DFT (PBEsol) gives tetragonal SrSnO₃ (-3% isotropic strain within the (100) plane) a calculated energy gap of 2.09 eV. In the lab, unstrained SrSnO3 (orthorhombic perovskite, Pnma) shows a band gap of 4.27 eV (indirect).

hybrid DFT (HSE06) predicts that Ba₂AsVO₆ [P4/mmm] (lattice parameters set to Ba₂SbVO₆ values) has a calculated energy gap of 0.00 eV.

HSE06@PBE gives AlPO4 [P21] (+1.5% biaxial strain in the (010) plane) a calculated energy gap of 7.21 eV. Measurements on unstrained AlPO4 (phase not stated) find an optical gap of 8.1 eV.

optB88-vdW gives alpha-WSi₂ (uniaxial [100] strain of -2.25%, laterally clamped) a calculated energy gap of 0.00 eV. In the lab, WSi2 (hexagonal, P6222) shows a band gap of 0.4 eV (film, thermal gap from intrinsic region above 800 K, metastable phase, sheet resistivity vs temperature).

HSE06@PBE predicts that PbZrO₃ [Pm3̄m] (pressurized to 5 GPa) has a calculated energy gap of 3.48 eV.

GW (G0W0 from PBEsol) gives ordered In₀.₅Ga₀.₅P [P3m1] (applied [11̄00]–[112̄0] shear of +1.8%) a calculated energy gap of 1.29 eV. When In0.5Ga0.5P (phase not stated) is measured, the band gap is 1.83 eV (p-type).

HSE06@PBE predicts that 4H-SiC [P6₃mc] (-4.5% isotropic strain within the (0001) plane) has a calculated energy gap of 2.71 eV. Experimentally, unstrained SiC (4H, P63mc) has a band gap of 3.26 eV (below 5 K).

DFT (PBEsol) gives TlInTi₂S₆ [Pmm2] (remark: doubtful: the gap is so narrow that the bands may be crossed or inverted) a calculated energy gap of 0.09 eV.

DFT (PBE) gives zinc-blende ZnS [F4̄3m] (-2.4% isotropic strain within the (001) plane) a calculated energy gap of 2.04 eV. Experiment gives unstrained ZnS (zinc blende, F-43m) a band gap of 3.7 eV.

DFT (r2SCAN) gives Hf₃Si₃N₈ [Pm] a calculated energy gap of 2.58 eV.

LDA (VWN) predicts that rock-salt CdTe [Fm-3m] has a calculated energy gap of 0.00 eV. As measured, CdTe (F-43m) has a band gap of 1.5 eV (bulk).

DFT (PBE) predicts that YReRh₂Si₂ [Cmmm] has a calculated energy gap of 0.00 eV.

DFT (PBE) predicts that W₂NbMoGe₂Si₆ [Pm] ((001) biaxial strain, ε∥ = +2%, ε⊥ = 0) has a calculated energy gap of 0.00 eV.

r²SCAN+D3(BJ) gives ordered TiS₀.₂₅Se₁.₇₅ [P3m1] a calculated energy gap of 0.00 eV.

PBE0@PBE predicts that InGaSSe [Pm] (uniaxial [100] strain of +1.5%, laterally clamped) has a calculated energy gap of 1.97 eV.

DFT (PBE) gives ordered AlAs₀.₂₅Sb₀.₇₅ [Amm2] a calculated energy gap of 0.49 eV.